Computed values

DFT-r2SCAN gives tetragonal Ti8Ni3Ag in No. 123 a resistivity times mean free path along worst axis of 27.3 ×10⁻¹⁶ Ω m². DFT-r2SCAN predicts that orthorhombic W3BC in No. 63 has a resistivity times mean free path along worst axis of 17.3 ×10⁻¹⁶ Ω m². DFT-r2SCAN gives orthorhombic Sc5Pd6Cu in No. 71 a resistivity times mean free path along worst axis of 11.8 ×10⁻¹⁶ Ω m². DFT-r2SCAN gives monoclinic Nb6W2Mo in No. 12 a resistivity times mean free path along worst axis of 7.93 ×10⁻¹⁶ Ω m². DFT-r2SCAN predicts that ScHfZr in I4mm has a resistivity times mean free path along worst axis of 12.5 ×10⁻¹⁶ Ω m². DFT-r2SCAN gives orthorhombic TiPt5 in No. 65 a resistivity times mean free path along worst axis of 14.5 ×10⁻¹⁶ Ω m². r2SCAN+rVV10 predicts that monoclinic Sb3Se4 in No. 12 has a resistivity times mean free path along worst axis of 119 ×10⁻¹⁶ Ω m². r2SCAN+rVV10 gives tetragonal Ag2MgAlSe4 in No. 82 a resistivity times mean free path along worst axis of 44.6 ×10⁻¹⁶ Ω m². DFT-r2SCAN gives monoclinic CoPt5 in No. 12 a resistivity times mean free path along worst axis of 9.78 ×10⁻¹⁶ Ω m² and a spin polarisation of current of 6 %. DFT-r2SCAN gives monoclinic Co5Rh in No. 12 a resistivity times mean free path along worst axis of 7.60 ×10⁻¹⁶ Ω m² and a spin polarisation of current of 35 %. DFT-r2SCAN gives Mg2Cu3Ga4 in Fmmm a resistivity times mean free path along worst axis of 12.5 ×10⁻¹⁶ Ω m². DFT-r2SCAN predicts that orthorhombic CaLaIrGa in No. 38 has a resistivity times mean free path along worst axis of 22.0 ×10⁻¹⁶ Ω m². DFT-r2SCAN predicts that monoclinic NbPd2Au6 in No. 12 has a resistivity times mean free path along worst axis of 20.2 ×10⁻¹⁶ Ω m². DFT-r2SCAN gives orthorhombic SrIrIn2 in No. 63 a resistivity times mean free path along worst axis of 35.3 ×10⁻¹⁶ Ω m². DFT-r2SCAN gives tetragonal Ca3Ag2 in No. 127 a resistivity times mean free path along worst axis of 17.5 ×10⁻¹⁶ Ω m². DFT-r2SCAN predicts that tetragonal MgAlSi in No. 129 has a resistivity times mean free path along worst axis of 20.5 ×10⁻¹⁶ Ω m².